DFT results

pristine ruthenium (0001) substrate, N atom (in C8H20N2Si; bonded to 2 C and Si, and to Ru of the surface) of reacted SiH2(NEt2)2 (split into C8H20N2Si (on Ru) and 2 × H (on Ru)), coverage 0.63 × 10¹⁴ cm⁻²; r²SCAN ΔSCF on r²SCAN+rVV10 geometries (remark: its lab check passed, but had no case like this; other products may be lower); BE(N 1s) relative to the Fermi edge with single-line experimental calibration 398.80 eV
amorphous InGaZnO₄ with a low mass density of 4.75 g cm⁻³, O atom (of a hydroxyl; neighbours Ga at 1.87 Å (which has 4 O), Ga at 1.90 Å (4 O); H at 1.000 Å; 1.0 Å from the defect) at interstitial H (charge +1; as a hydroxyl; nearest metals Ga at 2.5 Å, Ga at 2.5 Å, Zn at 2.6 Å, In at 2.9 Å and In at 3.2 Å); HSE06 ΔSCF on r²SCAN geometries (remark: a learned potential made the glass; the structure isn't a minimum in HSE06; without the cell's charged background, about 0.2 eV higher per unit of positive charge); O 1s core-level binding energy shift relative to the O average in the defect-free film 2.07 eV